At the hybrid DFT (HSE06) level, a titanium-for-silicon substitution next to a hydrogen interstitial defect in beta-silicon nitride (in its lowest form at each charge) (remark: not checked against measurements) shows a lowest diagonal component of the elastic dipole tensor in its principal axes, for charge state -1 and a Fermi level at the valence band edge (positive if it swells the crystal) of 8.8 eV, an intermediate principal value of the force dipole tensor (elastic dipole, positive for dilation of the crystal) in the -1 charge state, EF at the valence band top of 16.3 eV and a largest principal value of the elastic dipole tensor in charge state -1 with the Fermi level at the VBM (positive for lattice expansion) of 21.5 eV.

At the DFT (PBEsol) level, a silicon interstitial defect in CaF₂ (calcium fluoride) (space group Fm3̄m) (in the lowest form on its migration path) (remark: a rival form or path lies close; not checked against measurements) shows a lowest principal value of the force dipole tensor at defect charge q = 0 (positive when it dilates the crystal) of 16.2 eV, an intermediate principal elastic dipole component, charge 0 (sign convention: positive = expansive) of 16.2 eV and an elastic dipole tensor, max. principal value (q = 0, > 0 for expansion) of 18.1 eV.